First-principles data

r2SCAN predicts that HfMnGa2 [Pnma] has a N_5d(E_F) of Hf in states/(eV·Hf atom) of 0.74, a N_3d(E_F) of Mn in states/(eV·Mn atom) of 0.76, a N_4s(E_F) of Ga in states/(eV·Ga atom) of 0.029 and a N_4p(E_F) of Ga in states/(eV·Ga atom) of 0.20.
r2SCAN+rVV10 predicts that Bi4Se5S [C2/m, No. 12] has a single-crystal elastic constant C44 of 28.3 GPa, a single-crystal elastic constant C55 of 14.8 GPa, a single-crystal elastic constant C66 of 21.3 GPa, a single-crystal elastic constant C15 of -3.3 GPa, a single-crystal elastic constant C25 of -9.5 GPa and a single-crystal elastic constant C35 of -11.7 GPa.
r2SCAN predicts that La6YIn2 [C2/m] has a V_zz at the Y nucleus of 4.04 ×10²¹ V/m², an EFG asymmetry parameter η at the Y site of 0.04, a V_zz at the In nucleus of 4.73 ×10²¹ V/m², an EFG asymmetry parameter η at the In site of 0.72, an absolute value of the nuclear quadrupole coupling constant of indium of 88.4 MHz and a highest NQR transition frequency for In of 14.1 MHz.
r2SCAN gives Tm2YbS4 [Pnma, No. 62] a single-crystal elastic constant C11 of 120 GPa, a single-crystal elastic constant C12 of 43.1 GPa, a single-crystal elastic constant C13 of 54.7 GPa, a single-crystal elastic constant C22 of 155 GPa, a single-crystal elastic constant C23 of 34.8 GPa and a single-crystal elastic constant C33 of 123 GPa.
r2SCAN predicts that Mg7Ga2 [P-31m, No. 162] has a 4s-projected electron count per Ga site in the occupied bands of 1.6, an occupied Ga 4s band center relative to the Fermi level of -5.75 eV, a 4p-projected electron count per Ga site in the occupied bands of 3.0 and an occupied Ga 4p band center relative to the Fermi level of -2.78 eV.
r2SCAN predicts that La2Ru2Ge2C [C2/m, No. 12] has a N(E_F) of 0.53 per eV per atom.
r2SCAN+rVV10 gives K3LuP2 [Ibam, No. 72] a ΔE_f of -0.82 eV atom⁻¹.
r2SCAN+rVV10 predicts that TiNbS4 [C2/m, No. 12] has a single-crystal elastic constant C11 of 51.6 GPa, a single-crystal elastic constant C12 of 11.3 GPa, a single-crystal elastic constant C13 of 33.8 GPa, a single-crystal elastic constant C22 of 172 GPa, a single-crystal elastic constant C23 of 32.4 GPa and a single-crystal elastic constant C33 of 117 GPa.
r2SCAN+U gives TlNiCl3 [P6_3/mmc, No. 194] a V_zz at the Tl nucleus of 5.37 ×10²¹ V/m², an EFG asymmetry parameter η at the Tl site of 0.00, a V_zz at the Ni nucleus of 0.199 ×10²¹ V/m², an EFG asymmetry parameter η at the Ni site of 0.10, an absolute value of the nuclear quadrupole coupling constant of nickel of 0.779 MHz and a highest NQR transition frequency for Ni of 0.390 MHz.
r2SCAN+rVV10 predicts that Li3Nd2SmTe6 [C2/m, No. 12] has a shortest Li–Te bond length of 3.05 angstrom, a shortest Sm–Te bond length of 3.13 angstrom and a shortest Nd–Te bond length of 3.16 angstrom.
r2SCAN+rVV10 predicts that C4H16Cl6N2Sn [Pnnm, No. 58] has a m*_DOS (electrons) of 1.2 m_0, an effective density of states at the conduction band edge at room temperature of 3.3e+19 cm⁻³, a spacing of the two lowest CBs of 0.08 eV, a hole mass of 2.7 m_0, a hole density-of-states effective mass of 6.0 m_0 and an effective density of states in the valence band at room temperature of 3.7e+20 cm⁻³.
r2SCAN+U predicts that CaMgMnCl6 [P4_2nm, No. 102] has an effective mass of electrons of 6.50 m_0.
r2SCAN predicts that MgAg14Sn [P4/mmm] has a single-crystal elastic constant C11 of 143 GPa, a single-crystal elastic constant C12 of 60.3 GPa, a single-crystal elastic constant C13 of 85.9 GPa, a single-crystal elastic constant C33 of 116 GPa, a single-crystal elastic constant C44 of 43.3 GPa and a single-crystal elastic constant C66 of 13.6 GPa.
r2SCAN predicts that La2RhIr3Ga4 [P-4m2, No. 115] has a 5d-projected electron count per La site in the occupied bands of 1.9, an occupied La 5d band center relative to the Fermi level of -2.97 eV, a 4f-projected electron count per La site in the occupied bands of 0.2, an occupied La 4f band center relative to the Fermi level of -1.99 eV, a 4d-projected electron count per Rh site in the occupied bands of 8.4 and an occupied Rh 4d band center relative to the Fermi level of -2.48 eV.
r2SCAN gives ScAgGe [P-62m, No. 189] a Drude plasma frequency of 1.34 eV, a √⟨v_F²⟩ of 2.96 ×10⁵ m/s, a ρ·λ of 90.3 ×10⁻¹⁶ Ω m², a minimum plasma energy ħω_p of 0.95 eV, a ħω_p (max) of 1.89 eV and a ρ_0λ along the best axis of 48.1 ×10⁻¹⁶ Ω m².
r2SCAN gives Ni7Ge4 [P-6m2, No. 187] a N(E_F) of 0.63 per eV per atom.
r2SCAN+rVV10 predicts that FrKPo4 [P4/mmm, No. 123] has a ΔE_f of -0.60 eV atom⁻¹.
HSE06 gives Mg30ZnVO32 [P4/mmm, No. 123] a largest absolute integrated magnetization in any V atomic sphere of 2.22 μB.
r2SCAN+rVV10 predicts that C17H19Co [P2_1, No. 4] has a 3d-projected electron count per Co site in the occupied bands of 7.7, a DOS-weighted average of E − E_VBM over occupied Co 3d states of -0.97 eV, a 2p-projected electron count per C site in the occupied bands of 3.1, a DOS-weighted average of E − E_VBM over occupied C 2p states of -5.88 eV, a 1s-projected electron count per H site in the occupied bands of 0.7 and a DOS-weighted average of E − E_VBM over occupied H 1s states of -6.22 eV.
r2SCAN+U predicts that Li2YNpF8 [I-4] has a ΔE_f of -3.94 eV atom⁻¹.
r2SCAN gives Ta4FeAl [P4/mcc] an average Bader volume of Ta of 17.4 Å^3, an average Bader volume of Fe of 14.6 Å^3 and an average Bader volume of Al of 13.9 Å^3.
r2SCAN+U gives Ti3V2Sb(PO4)6 [R3, No. 146] an average Bader volume of Ti of 7.4 Å^3, an average Bader volume of V of 11.7 Å^3, an average Bader volume of Sb of 16.0 Å^3, an average Bader volume of P of 2.8 Å^3 and an average Bader volume of O of 15.1 Å^3.
r2SCAN+rVV10 gives Sn5TeSe4 [C2/m] a single-crystal elastic constant C46 of -18.7 GPa.
r2SCAN shifted to the HSE06 gap gives Rb2SiF6 (rubidium hexafluorosilicate) [Fm-3m, No. 225] an optical absorption edge at 10 μm⁻¹ (direct transitions only) of 10.68 eV, an optical absorption coefficient for vertical transitions at a wavelength of 589 nm of 0.00 per μm and an ideal solar conversion efficiency of a 0.5 micron thick PV cell without phonon-assisted absorption of 0.0 %.